Task: estimate the PBEsol result for a (100) film of Ba2CdB2O6 (about 8 Å thick, with Sr for the outermost Ba).
Answer: EA 2.15 eV

Q: What does PBEsol+SOC give for GdF₃ in Pnma?
A: The highest spin moment of any atom is 6.762 μ_B and the magnitude of the largest atomic orbital magnetic moment is 0.011 μ_B.

Q: What does TM give for the (100) surface of BaNiSi in P4/nmm (6.0 Å film)?
A: The work function is 2.70 eV.

Task: estimate the HSE06 result for a neutral Te interstitial in Pd2Te3 in P-3m1 (30-atom cell, Te-rich) (remark: doubtful: it includes the strain energy of another functional's geometry).
Answer: E_form 1.52 eV

Task: estimate the r2SCAN result for a Se dopant on an I site (SeI) in Ba₄N₂HI in R3̄m (on 1 of 4 sublattice sites).
Answer: M_tot per cell 1 μ_B and highest spin moment of any atom 0.209 μ_B

Q: What does B3PW91 give for Sb substituting for S in galena (PbS) in Fm-3m (6.25% Sb)?
A: The M_tot per cell is 1 μ_B and the highest spin moment of any atom is 0.290 μ_B.

Task: estimate the vdW-DF-cx result for the (010) surface of InBi in Pmmn (8.5 Å film).
Answer: N(E) within ~0.2 eV of EF 0.687 states/eV per atom

Q: What does r2SCAN give for a neutral vanadium vacancy (Vac_V) (6-fold site) in V₉W₄ in R3̄m (cell size N_atoms = 52)?
A: The N(E) within ~0.4 eV of EF is 0.840 states/eV per atom.